{"compound": "stannite Cu2CdSiTe4", "space_group": "I-42m", "system": "(110) in-plane biaxial strain of +3%", "method": "SevenNet-l3i5+D3(BJ) (machine-learned potential)", "lowest zone-centre optic mode frequency (negative when imaginary) [cm⁻¹]": 40.86}
{"compound": "TaS2H", "space_group": "R3m", "method": "PET-OMAD-S+D3(BJ) (machine-learned potential)", "lowest zone-centre optic mode frequency (negative when imaginary) [cm⁻¹]": 268.2}
{"compound": "LaYTl2S4", "space_group": "P2/m", "system": "(001) in-plane biaxial strain of +2.4%", "method": "PBEsol", "lowest zone-centre optic mode frequency (negative when imaginary) [cm⁻¹]": 34.02, "mean high-frequency relative permittivity": 7.323, "long-wavelength index of refraction (isotropic average)": 2.706}
{"compound": "Al3NP2", "space_group": "Imm2", "method": "SevenNet-0+D3(BJ) (machine-learned potential)", "lowest zone-centre optic mode frequency (negative when imaginary) [cm⁻¹]": 132.1}